LAK on r2SCAN geometries gives MgZnO2 (Pmc21) with Al on 12.5% of the Zn sites (2.6×10²¹ cm⁻³) (ordered alloy, periodic array of neutral dopants, at the undoped r2SCAN lattice, no spin-orbit coupling) (remark: the same calculation in HSE06 missed its lab check) an optical effective mass along a (undoped host with as many electrons in rigid bands) of 0.587 m_e, an optical effective mass along b (undoped host with as many electrons in rigid bands) of 0.606 m_e and an optical effective mass along c (undoped host with as many electrons in rigid bands) of 0.596 m_e.

LAK on r2SCAN geometries gives β-phase Ga2O3 (C2/m) at a doping level of 1.6×10²¹ cm⁻³ (Re substituting for 4.17% of the Ga atoms) (periodic array of neutral dopants, site beside 6 O, at the undoped r2SCAN lattice, site symmetry m, no spin-orbit coupling) (remark: the same calculation in HSE06 missed its lab check; dopant states pin the Fermi level, so the carrier count is an estimate) an optical effective mass along a (undoped host with as many electrons in rigid bands) of 0.352 m_e, an optical effective mass along b (undoped host with as many electrons in rigid bands) of 0.350 m_e and an optical effective mass normal to a and b (undoped host with as many electrons in rigid bands) of 0.341 m_e.